{"formula": "CHCHCCH adsorbed on the Ru(10-11) surface", "xc": "optB88-vdW//rev-vdW-DF2", "remark": "the same calculation in rev-vdW-DF2 missed its lab check", "formation energy w.r.t. CH4(g) + H2(g) [eV]": 3.09}